DFT results

| crystal | system | functional | remark | result |
|---|---|---|---|---|
| a-GaZnO (Ga:Zn = 1:5) | Zn atom (bonded to 4 O; 2.42 Å from the defect) at interstitial H (charge -1; as a hydroxyl; nearest metals Zn at 2.4 Å, Zn at 2.4 Å, Zn at 2.5 Å, Ga at 2.6 Å and Zn at 2.8 Å) | r2SCAN | such values missed their lab check; a learned potential made the glass; metals trap two of the electrons, and in HSE06 such forms are almost never as stable as charge +1 | ⁶⁷Zn C_Q 18.8 MHz; EFG asymmetry parameter η 0.44 |
| a-InGaZnO$_{4}$ (cooling rate 3 K/ps) | Zn atom (bonded to 4 O and 1 H; to 4 O without the defect; 2.18 Å from the defect) at an O vacancy with one H 3.7 Å away (charge -1; as H on metal; the missing O was bonded to 1 In, 1 Ga and 2 Zn; the metals nearest to the vacant site are Ga at 1.2 Å, Ga at 1.7 Å, Ga at 2.8 Å, Zn at 3.0 Å and In at 3.3 Å) | r2SCAN | such values missed their lab check; a learned potential made the glass; it may ionize in a larger cell; metals trap two of the electrons, and in HSE06 such forms are almost never as stable as charge +1 | ⁶⁷Zn C_Q -35.8 MHz; EFG asymmetry parameter η 0.10 |
| a-InZnO (In:Zn = 1:5) | Zn atom (bonded to 4 O at 1.92 to 2.05 Å), quenched structure 5, no defects | HSE06 on r2SCAN geometries | such values missed their lab check; a learned potential made the glass | ⁶⁷Zn C_Q 17.2 MHz |
| amorphous In-Ga-Zn oxide (In:Ga:Zn = 2:1:3) | Zn atom (bonded to 4 O and 1 H; to 4 O without the defect; 2.18 Å from the defect) at an O vacancy with one H 2.6 Å away (charge -1; as H on metal; the missing O was bonded to 3 In and 1 Zn; the metals nearest to the vacant site are In at 1.8 Å, Zn at 2.3 Å, In at 2.3 Å, In at 2.6 Å and Zn at 2.8 Å) | HSE06 on r2SCAN geometries | such values missed their lab check; a learned potential made the glass; it may ionize in a larger cell; metals trap two of the electrons, and in HSE06 such forms are almost never as stable as charge +1 | ⁶⁷Zn C_Q -15.0 MHz |
| a-GaZnO (Ga:Zn = 1:2) | Zn atom (bonded to 5 O; to 4 O without the defect; 3.74 Å from the defect) at interstitial H (charge -1; as H on metal; nearest metals Zn at 1.6 Å, Zn at 1.7 Å, Zn at 2.0 Å, Zn at 2.7 Å and Zn at 3.4 Å) | r2SCAN | such values missed their lab check; a learned potential made the glass; usually not the lowest form at this charge | ⁶⁷Zn C_Q 10.2 MHz; EFG asymmetry parameter η 0.38 |
| amorphous oxide with a metal composition of In:Ga:Zn = 1:1:4 | Zn atom (bonded to 3 O; to 4 O without the defect; 1.66 Å from the defect) at an O vacancy (charge 0; the missing O was bonded to 4 Zn; nearest metals Zn at 1.6 Å, Zn at 1.7 Å, Zn at 1.8 Å, Zn at 1.8 Å and Ga at 3.5 Å) | LAK on r2SCAN geometries | such values missed their lab check; a learned potential made the glass; the sign means little, as η is near 1 | ⁶⁷Zn C_Q 11.4 MHz |
| a-InZnO (In:Zn = 1:2) | Zn atom (bonded to 4 O; 2.51 Å from the defect) at interstitial H (charge -1; as a hydroxyl; nearest metals Zn at 2.3 Å, In at 2.4 Å, Zn at 2.5 Å, Zn at 2.6 Å and In at 3.1 Å) | LAK on r2SCAN geometries | such values missed their lab check; a learned potential made the glass; it may ionize in a larger cell; metals trap two of the electrons, and in HSE06 such forms are almost never as stable as charge +1; includes a lasting rearrangement of the glass | ⁶⁷Zn C_Q 14.4 MHz |
| a-InZnO (In:Zn = 1:3) | Zn atom (bonded to 3 O; to 4 O without the defect; 1.89 Å from the defect) at an O vacancy with one H 3.4 Å away (charge -1; as H on metal; the missing O was bonded to 4 Zn; the metals nearest to the vacant site are In at 1.8 Å, Zn at 1.9 Å, Zn at 1.9 Å, Zn at 2.7 Å and Zn at 3.1 Å) | HSE06 on r2SCAN geometries | such values missed their lab check; a learned potential made the glass; it may ionize in a larger cell; metals trap two of the electrons, and in HSE06 such forms are almost never as stable as charge +1 | ⁶⁷Zn C_Q 27.7 MHz |
| a-GaZnO (Ga:Zn = 1:1) | Zn atom (bonded to 4 O at 1.85 to 2.10 Å), quenched structure 3, no defects | HSE06 on r2SCAN geometries | such values missed their lab check; a learned potential made the glass | ⁶⁷Zn C_Q 29.1 MHz |
| amorphous oxide with a metal composition of In:Ga:Zn = 5:1:6 | Zn atom (with a share of the trapped electrons; neighbours O at 1.93, 1.95 and 2.40 Å; nearest metal Ga at 2.42 Å; 1.56 Å from the defect) at an O vacancy with one H 2.0 Å away (charge -1; as H on metal; the missing O was bonded to 1 In, 1 Ga and 1 Zn; the metals nearest to the vacant site are Zn at 1.6 Å, Ga at 1.7 Å, In at 2.3 Å, Zn at 3.4 Å and In at 3.4 Å) | r2SCAN | such values missed their lab check; a learned potential made the glass; it may ionize in a larger cell; metals trap two of the electrons, and in HSE06 such forms are almost never as stable as charge +1 | ⁶⁷Zn C_Q 32.9 MHz; EFG asymmetry parameter η 0.36 |
| amorphous oxide with a metal composition of In:Ga:Zn = 2:1:2 | Zn atom (bonded to 4 O at 1.91 to 2.13 Å), quenched structure 7, no defects | HSE06 on r2SCAN geometries | such values missed their lab check; a learned potential made the glass | ⁶⁷Zn C_Q 20.1 MHz |
| amorphous In-Ga-Zn oxide (In:Ga:Zn = 3:1:2) | Zn atom (neighbours O at 1.91, 1.91, 2.09 and 2.21 Å; nearest metal Ga at 3.12 Å; 2.15 Å from the defect) at an O vacancy (charge +2; the missing O was bonded to 2 In and 1 Zn; nearest metals Zn at 2.2 Å, In at 2.3 Å, In at 2.4 Å, Zn at 2.7 Å and In at 3.0 Å) | HSE06 on r2SCAN geometries | such values missed their lab check; a learned potential made the glass; includes a lasting rearrangement of the glass; the sign means little, as η is near 1 | ⁶⁷Zn C_Q 28.3 MHz; EFG asymmetry parameter η 0.91 |